Computed values

formula & space group & method & remark & highest Γ-point phonon frequency [1/cm] \\
\hline
NaBiHf2O6 & R3 & MACE-MPA-0 (machine-learned potential) & without LO-TO splitting & 756 \\
tetragonal Th$_3$Ge$_2$ & P4/mbm & PET-OMat-S (machine-learned potential) & without LO-TO splitting & 172 \\